DFT results

1. perovskite SrSnO3 (Pnma): PBE+D3(BJ) (remark: doubtful: it includes the strain energy of another functional's geometry) enthalpy of formation -2.24 eV atom⁻¹